Simulation summary

Calculations on the O atom (of those within 4 Å) whose 1s level changes most at an O vacancy (charge +2) in amorphous In-Ga oxide (In:Ga = 1:1) with LAK with a full core hole on r2SCAN geometries (remark: such values missed their lab check; a learned potential made the glass; some sites aren't minima in HSE06; some sites include a lasting rearrangement of the glass) yield a highest of 38 site-resolved oxygen K-edge absorption centroids (taken from 528 to 548 eV, spectra broadened by 1 eV and calibrated to the experimental ZnO peak) of 539.22 eV, a 1σ of the O K-edge XANES centroid (N = 38 sites) of 0.28 eV, a centroid of the O K-edge X-ray absorption spectrum from 528 to 548 eV, broadened by 1 eV, aligned to the experimental peak of ZnO and averaged over the 10 O sites coordinated by 2 In and 1 Ga of 538.34 eV, a centroid of the O K-edge X-ray absorption spectrum from 528 to 548 eV, broadened by 1 eV, aligned to the experimental peak of ZnO and averaged over the 3 O sites coordinated by 2 In and 2 Ga of 538.48 eV, a normalized first moment of the O K-edge absorption spectrum over 528–548 eV (1 eV broadening, calibrated to the measured ZnO peak, 3-site average for O bound to 3 In) of 538.39 eV and a centroid of the O K-edge X-ray absorption spectrum from 528 to 548 eV, broadened by 1 eV, aligned to the experimental peak of ZnO and averaged over the 9 O sites coordinated by 3 In and 1 Ga of 538.29 eV.
Calculations on the O atom (of those within 4 Å) whose 1s level changes most at an O vacancy (charge +2) in amorphous InGaZnO4 with LAK with a full core hole on r2SCAN geometries (remark: such values missed their lab check; a learned potential made the glass; some sites include a lasting rearrangement of the glass) yield a centroid of the O K-edge X-ray absorption spectrum from 528 to 548 eV, broadened by 1 eV, aligned to the experimental peak of ZnO and averaged over the 7 O sites coordinated by 1 In and 2 Ga of 538.55 eV, a 8-site mean of the normalised first moment M_1/M_0 of the O K-edge XAS for absorbers bonded to 1 In, 1 Ga and 1 Zn (528–548 eV integration window, 1 eV broadening, calibrated against the measured ZnO peak) of 538.51 eV, a 11-site mean of the normalised first moment M_1/M_0 of the O K-edge XAS for absorbers bonded to 1 In, 1 Ga and 2 Zn (528–548 eV integration window, 1 eV broadening, calibrated against the measured ZnO peak) of 538.33 eV, an O K-edge XANES onset energy shift with respect to the same atom in the defect-free host, 71-site average of -0.09 eV and an O K-edge absorption onset shift relative to the same atom without the defect, minimum over 71 sites of -0.96 eV.
Calculations on a hydroxyl's O at interstitial H (charge +1) in amorphous Ga2O3 with r2SCAN with half a core hole (remark: such values missed their lab check; a learned potential made the glass; some sites include a lasting rearrangement of the glass) yield a center of gravity of the O K-edge absorption from 528 to 548 eV (mean of 31 sites, 1 eV broadening, energy scale calibrated to the measured ZnO peak) of 540.54 eV, a center of gravity of the O K-edge absorption spectrum between 528 and 548 eV (broadened by 1 eV, calibrated against the measured peak of ZnO, lowest of 31 sites) of 540.04 eV, a highest of 31 site-resolved oxygen K-edge absorption centroids (taken from 528 to 548 eV, spectra broadened by 1 eV and calibrated to the experimental ZnO peak) of 540.90 eV, a 1σ of the O K-edge XANES centroid (N = 31 sites) of 0.23 eV, a normalized first moment of the O K-edge absorption spectrum over 528–548 eV (1 eV broadening, calibrated to the measured ZnO peak, 26-site average for O bound to 2 Ga) of 540.54 eV and a normalized first moment of the O K-edge absorption spectrum over 528–548 eV (1 eV broadening, calibrated to the measured ZnO peak, 5-site average for O bound to 3 Ga) of 540.50 eV.
Calculations on a hydroxyl's O at interstitial H (charge +1) in a-InZnO (In:Zn = 1:1) with r2SCAN with half a core hole (remark: such values missed their lab check; a learned potential made the glass; some sites aren't minima in HSE06; some sites include a lasting rearrangement of the glass) yield a centroid of the O K-edge X-ray absorption spectrum from 528 to 548 eV, broadened by 1 eV, aligned to the experimental peak of ZnO and averaged over the 9 O sites coordinated by 2 In and 1 Zn of 539.88 eV, a normalized first moment of the O K-edge absorption spectrum over 528–548 eV (1 eV broadening, calibrated to the measured ZnO peak, 8-site average for O bound to 3 In) of 539.82 eV, a centroid of the O K-edge X-ray absorption spectrum from 528 to 548 eV, broadened by 1 eV, aligned to the experimental peak of ZnO and averaged over the 6 O sites coordinated by 1 In and 2 Zn of 540.05 eV, a normalized first moment of the O K-edge absorption spectrum over 528–548 eV (1 eV broadening, calibrated to the measured ZnO peak, 4-site average for O bound to 3 Zn) of 540.04 eV, an O K-edge XANES onset energy shift with respect to the same atom in the defect-free host, 28-site average of 2.00 eV and an O K-edge absorption onset shift relative to the same atom without the defect, minimum over 28 sites of 1.00 eV.